We ran LAK ΔSCF on r2SCAN geometries on a Ru atom (bonded to 1 O at 1.93 Å and 9 Ru at 2.55 to 2.75 Å; bonded to the added O; 4.1 Å into the electrode from the electrode's other outer plane) at interstitial O (3.5 Å into the electrode from the electrode's outer plane) in a stack of Ru(0001)/amorphous SiO2/Ru(0001) with an excess of 1.1 O atoms nm⁻² (remark: atoms' shifts narrowly missed their lab check; one small model of the interface) and found that its EB^F(Ru 3d, solid) − EB^V(Ru 3d, RuO4 gas) is -15.02 eV and its Ru 3d XPS peak shift on the binding-energy scale, measured from the mean position inside the defect-free electrode is 0.20 eV.

We ran LAK ΔSCF on r2SCAN geometries on a Ru atom (bonded to 9 Ru at 2.56 to 2.73 Å and 1 Al at 2.60 Å; in the electrode's outer plane) in a stack of amorphous Al2O3 between Ru(0001) electrodes (remark: atoms' shifts narrowly missed their lab check; one small model of the interface; the stack has a lower, rebuilt form) and found that its EB^F(Ru 3d, solid) − EB^V(Ru 3d, RuO4 gas) is -15.72 eV and its Ru 3d CLS vs. mean BE inside the electrode is -0.48 eV.